r²SCAN run on cerium oxytelluride [I4/mmm, #139], (001) facet (remark: may be polar) finished: E_surf = 1.33 J m-2
r²SCAN run on AgZnInTe₃ [C222₁, #20] finished: theoretical density = 5.78 g cm⁻³, E_compound − E_competing phases = 10 meV atom⁻¹, cohesive energy = 2.68 eV/atom
r²SCAN run on dihafnium selenide [P6₃/mmc, #194] finished: equilibrium crystal shape (ECS) elongation = 1, equilibrium morphology flatness = 1.17, proportion of the equilibrium particle surface occupied by the dominant facet type = 30 %, ⟨γ⟩_Wulff = 1.548 J m-2, 5 nm particle formation energy = -0.675 eV/atom, Wadell sphericity of the Wulff polyhedron = 0.94
r²SCAN run on CrIrO₄ [Cmmm, #65] finished: calculated energy band gap = 0.00 eV
r²SCAN+D4 run on Th₂SiCl₂ [P3̄m1, #164] finished: theoretical density = 6.58 g cm⁻³, E_compound − E_competing phases = -25 meV atom⁻¹, total DOS at the Fermi energy = 0.41 per eV per atom
r²SCAN run on MnPt₄Cu₃ [I4/mmm, #139] finished: calculated energy band gap = 0.00 eV
G0W0 from r²SCAN run on half-Heusler ZrPdSn finished: one-shot GW band gap = 0.68 eV
r²SCAN run on Ta₂AlC MAX phase [P6₃/mmc, #194] finished: theoretical density = 11.67 g cm⁻³, E_compound − E_competing phases = 5 meV atom⁻¹, cohesive energy = 7.37 eV/atom, total DOS at the Fermi energy = 0.31 per eV per atom; vs experiment: density = 11.46 g/cm³